Compound; Space group; Functional; Result; observed
tetragonal FMnO3Sr2; P4/nmm; r²SCAN+U shifted to the HSE06 gap; "static refractive index n(0) 1.88; electronic part of the relative permittivity (ε_el) 3.54; refractive index n (λ = 589 nm) 1.93; double refraction at long wavelengths 0.116; birefringence Δn at 589 nm 0.141; ν_d 26"; -
39H-CSi; -; DFT-r2SCAN; "formation energy relative to the convex hull 0.0 meV atom⁻¹; atomisation energy per atom 6.44 eV/atom; mass per unit volume 3.22 g cm⁻³"; CSi (phase not stated): cohesive energy = 1180 kJ/mol, density = 3.21 g/cm³ (300 K)
orthorhombic Ti2Zr; Cmcm; DFT-r2SCAN; "mean Zr Bader volume 22.2 Å³; mean Ti Bader volume 18.0 Å³"; -
cubic Pd3S4Y; Pm-3n; DFT-r2SCAN; "color coordinate L* 69; CIE 1976 a* coordinate 4; b* value 2; chroma C* 5"; -
Zr8Cu; I4/mmm; DFT-r2SCAN; computed bandgap 0.00 eV; -
monoclinic Ca2InSi; P21/m; DFT-r2SCAN; "mean Ca Bader volume 15.9 Å³; mean In Bader volume 39.8 Å³; mean Si Bader volume 38.4 Å³"; -
6H-perovskite Ba3Ir2MgO9; -; DFT-r2SCAN; density of states at the Fermi level 0.18 per eV per atom; -
rhombohedral B2MgO6Sn; R-3; DFT-r2SCAN; "shear elastic modulus 90.9 GPa; E-modulus 228 GPa; Poisson ratio (ν) 0.25; mass per unit volume 4.51 g cm⁻³; K 148 GPa; universal anisotropy 0.70"; -